Computed values

Formula  Symmetry  Method  Remark  Heat of formation [eV atom⁻¹]  experimental value
Pd$_{3}$WSSe$_{4}$  P3m1  HSE  doubtful: it includes the strain energy of another functional's geometry  0.02  -
In$_{2}$Al$_{4}$N$_{3}$As$_{3}$  P3m1  PET-OMat-S (machine-learned potential)  -  -0.29  -
Zn$_{2}$GeAs$_{3}$  Cm  MACE-MPA-0 (machine-learned potential)  -  -0.12  -
BiAlH$_{6}$  Fm$\bar{3}$m  HSE  doubtful: it includes the strain energy of another functional's geometry  0.33  -
ScTiCu$_{4}$Ga$_{2}$  P4/mmm  MACE-MPA-0 (machine-learned potential)  -  -0.15  -
Ba$_{2}$Lu$_{2}$S$_{5}$  Ima2  GGA-PBEsol  -  -2.06  -
C$_{3}$Si  Pmma  r²SCAN+rVV10  doubtful: it includes the strain energy of another functional's geometry  0.39  -
Pb$_{3}$SnS$_{4}$  Pmma  r²SCAN  -  -0.60  -
MgTaCo4Ga2  P4/mmm  MACE-MPA-0 (machine-learned potential)  -  -0.28  -
La$_{2}$SnO  P4/nmm  SevenNet-0 (machine-learned potential)  -  -1.94  -
Bi4As3Se  Pm  PBEsol+D3(BJ)  doubtful: it includes the strain energy of another functional's geometry  -0.06  -
LiSc4Ru2  R-3m  PET-OMat-S (machine-learned potential)  -  -0.33  -
Ni$_{4}$AgSe$_{8}$  F$\bar{4}$3m  r²SCAN  doubtful: the cells may be in different spin or electronic states, so their differences needn't come from the stated change  -0.27  -
VNi$_{2}$Ge  P2$_{1}$/m  SevenNet-l3i5 (machine-learned potential)  -  -0.24  -
PbSn4S5  R-3m  r²SCAN  -  -0.45  -
Ta3ReS6Se2  Imm2  mBEEF  doubtful: it includes the strain energy of another functional's geometry  -0.80  -
ZrNb$_{2}$Mn  P4/mmm  GGA-PBEsol  -  0.02  -
C$_{18}$H$_{16}$S$_{2}$  P2$_{1}$/c  DFT-LDA  doubtful: it includes the strain energy of another functional's geometry  -0.09  -
HfSnS$_{2}$Se$_{2}$  P$\bar{3}$m1  r²SCAN+rVV10  -  -1.06  -
Zr$_{3}$Ta$_{2}$AlC$_{2}$  P3m1  r²SCAN  -  -0.55  -
ZrTiO$_{4}$  Pmmm  r²SCAN  -  -3.49  ZrTiO4 (Pbcn): formation enthalpy = -2024.1 kJ/mol (298 K)
Ba$_{3}$ZnP$_{2}$O  P4/mmm  GGA-PBEsol  -  -1.23  -
Ga$_{2}$B$_{3}$N$_{5}$  Cm  HSE  -  -0.74  -
Ni$_{2}$RuAl$_{4}$  R3m  HSE  doubtful: it includes the strain energy of another functional's geometry  -0.22  -